DFT results

With DFT-r2SCAN, we obtain for ordered SrGe0.75Si0.25 (Pmm2) a density of states at the Fermi energy of 0.26 per eV per atom. With r²SCAN shifted to the HSE06 gap, we obtain for Fe2Ge3 (P-4c2) a calculated energy difference ΔE (absorption onset minus band gap) of 0.31 eV, a photon energy at which the direct absorption coefficient reaches 10 μm⁻¹ of 0.82 eV, a coefficient of direct absorption for 589 nm light of 60 per μm and an ideal solar cell efficiency η (thickness L = 0.5 μm, direct absorption) of 0.6 %.